{"formula": "low quartz (SiO2)", "case": "As in an interstitial position", "xc": "DD-RSH-CAM", "r_min(As–O), charge state q = +3 [Å]": 1.66, "r_min(As–O), charge state q = +2 [Å]": 1.94, "r_min(As–O), charge state q = +1 [Å]": 1.97, "r_min(As–O), charge state q = 0 [Å]": 1.78, "r_min(As–O), charge state q = -1 [Å]": 1.88, "r_min(As–Si), charge state q = -2 [Å]": 2.28}
{"formula": "a-InGaZnO4 at a low density of 4.75 g/cm³", "case": "Ga atom (neighbours O at 1.81, 1.86, 1.86 and 1.88 Å; nearest metal Ga at 3.12 Å), quenched structure 1, no defects", "xc": "LAK ΔSCF on r²SCAN geometries", "remark": "not checked against measurements; a learned potential made the glass", "gallium 2p core-level binding energy minus its mean value in the film without defects [eV]": 0.00}
{"formula": "clean CoSi2(111) surface with Si–Co–Si trilayer termination", "case": "surface Co atom (bonded to 7 Si, and to I of the adsorbate; 0.5 Å below the adsorbate-free surface's top heavy atom; one of 2 alike) beside reacted SiH2I2 (split into SiH2 (on Co and Si) and 2 × I (on Co and Si)), 0.91 nm⁻² coverage", "xc": "PBEsol ΔSCF on r²SCAN+rVV10 geometries", "remark": "its lab check passed, but had no case like this; other products may be lower", "Co 2p3/2 CLS relative to the substrate component [eV]": -0.17}
{"formula": "the coincidence interface of Rh(111) with two sheets of graphene", "case": "matched at 13:16 surface cells, rotated by 13.9°, graphene strained by -1.6% and -1.6%", "xc": "r²SCAN+rVV10", "remark": "an idealized interface", "lowest formation energy of an interfacial Rh vacancy (against bulk Rh) [eV]": 1.14, "lowest formation energy of an interfacial Rh interstitial (against bulk Rh) [eV]": 1.13}
{"formula": "sapphire (Al2O3)", "case": "Cu–C defect pair (Cu(i)–C(O)), defect charge -1, C1 point symmetry", "xc": "RPBE at r²SCAN's lattice", "average distance between the defect C atom and 3 neighboring Al atoms [Å]": 1.886}
{"formula": "clean (110) surface of NiAl", "case": "C atom (in a molecule with no bond to the surface; bonded to 3 H and C; one of 2 alike) of intact adsorbed Ru(EtCp)2, 1.08 nm⁻² coverage", "xc": "PBEsol ΔSCF on r²SCAN+rVV10 geometries", "remark": "its lab check passed, but had no case like this; the hole is probably overscreened in this small cell", "carbon 1s electron binding energy below the Fermi level after calibration against a single experimental peak [eV]": 284.55}
{"formula": "vapor-phase abstraction reaction of SiH2I2 with chlorine atoms producing SiHI2 and HCl", "xc": "PBE0-D3(BJ)//ωB97X-D3(BJ)", "remark": "the same calculation in ωB97M-V missed its lab check on activation energies; a lower saddle may exist", "ΔH‡ (298 K, doublet path, vs. separated reactants) [kJ mol⁻¹]": -10.2}
{"formula": "Si(001) with an overlayer of SiO2", "case": "Si atom (bonded to 3 O at 1.60 to 1.61 Å and 1 Cl at 2.02 Å; bonded to the added Cl; 3.8 Å into the amorphous SiO2 from the interface) at an O dangling bond (backed by one Si) with Cl in place of the O (charge 0; 4.0 Å into the amorphous SiO2 from the interface) in a stack", "xc": "PBEsol ΔSCF on HSE06 geometries", "remark": "atoms' shifts narrowly missed their lab check; one small model of the interface; the frozen core made Si's shifts 12% too large in test molecules; includes this model's interface dipole", "ΔEB(Si 2p) referenced to the mean EB inside the Si without the defect [eV]": 3.74, "Si 2p core-level shift in the initial-state approximation, relative to the average for atoms inside the silicon in the absence of the defect [eV]": 1.61, "Si 2p final-state shift, referenced to the mean peak position in the interior of the pristine Si [eV]": 2.13}
{"formula": "interstitial-type O defect near the boundary of non-crystalline HfO2 on non-crystalline In3GaZn2O8", "case": "0.4 Å into the amorphous In3GaZn2O8 from interface 1, bonded to 1 Hf + 1 O + 2 Zn at charge 0, bonded to 2 In + 2 Zn at charge -2", "xc": "hybrid DFT (HSE06)", "remark": "one site in one model", "M_tot (spin) for charge state -2 [μB]": 0.00, "shortest interatomic distance from the O atom to a bonded neighbour, Zn, charge state -2 [Å]": 1.984, "IAO charge of the O atom, charge state -2 [e]": -1.09}
{"formula": "monoclinic HfO2", "case": "Ti in an interstitial position, total spin moment of 0 μB in the 0 charge state and 1 μB in the -1 charge state", "xc": "HISS", "remark": "the spin is unsure", "mass-weighted displacement ΔQ between charge states 0 and -1 [amu^½ Å]": 4.67, "peak atomic displacement for the 0/-1 charge-state pair [Å]": 0.48}
{"formula": "m-HfO2 (space group P21/c) with substitutional Y at 6.25% and Si at 3.12% of cation sites plus charge-compensating vacancies at 1.56% of O sites", "case": "cell and ions relaxed to zero stress, single Hf29Y2SiO63 SQS cell", "xc": "DFT (r2SCAN)", "average clamped static dielectric constant": 17.5, "lowest principal static dielectric constant at constant strain": 15.0, "middle eigenvalue of the static dielectric tensor at fixed strain": 17.5, "greatest principal value of the static relative permittivity tensor at zero strain change": 20.0}
{"formula": "aqueous half-reaction [Sn(OH)2(H2O)4]²⁺ + 2 H⁺ + 2 e⁻ ⇌ [Sn(H2O)5]²⁺ + H2O", "xc": "ωB97M-V/SMD//B3LYP-D4 with 12 explicit outer waters plus a DLPNO-CCSD(T) correction found without them", "remark": "the method's mean absolute error on like measurements is 0.09 V", "standard redox potential (vs. SHE) [V]": 0.14}
{"formula": "hydrogen interstitial (H_i) in amorphous In-Zn oxide with In:Zn = 5:1", "case": "averaged over 3 sites, each with 3 In neighbours", "xc": "hybrid DFT (HSE06)", "remark": "a learned potential made the glass; probably too shallow; leaves out levels buried in the valence band", "filled Kohn-Sham level of H relative to the conduction band minimum, charge -1 [eV]": -1.54}
{"formula": "Ta on W's site beside an adatom of H in free-standing monolayer 2H-WS2", "xc": "dielectric-dependent range-separated hybrid r²SCAN", "remark": "the same atoms are lower as another defect; such values missed their lab check", "charge-state transition level (0/-) referenced to the VBM [eV]": 2.58, "charge-state transition level (0/-) under the CBM [eV]": 0.34, "ε(0/-1) vs. vacuum [eV]": -3.85}
{"formula": "ilmenite phase of KTaO3", "case": "fully relaxed", "xc": "r²SCAN+rVV10", "remark": "not checked against measurements; the ilmenite-type cell's phonons weren't tested", "ΔE vs. perovskite [meV per formula unit]": 371.9}
{"formula": "amorphous In-Ga oxide (In:Ga = 1:2)", "case": "In atom (bonded to 5 O and 1 H; to 6 O without the defect; 2.08 Å from the defect) at an O vacancy holding two H (charge +2; as one H on metal and a hydroxyl; the missing O was bonded to 1 In and 2 Ga; nearest metals Ga at 1.8 Å, In at 2.1 Å, Ga at 2.2 Å, In at 3.3 Å and Ga at 3.6 Å)", "xc": "DFT (r2SCAN)", "remark": "such values missed their lab check, which had only other elements; a learned potential made the glass; the structure isn't a minimum in HSE06", "¹¹⁵In quadrupolar coupling constant C_Q [MHz]": 379, "quadrupole asymmetry parameter η": 0.16}